First-principles data

Calculations on a (010) film of MgSiPAs (thickness ≈ 8 Å, indexed as {110} in the underlying tetragonal cell, Bi substituted for the outermost As) with DFT (LDA) yield an electron affinity of 4.3 eV.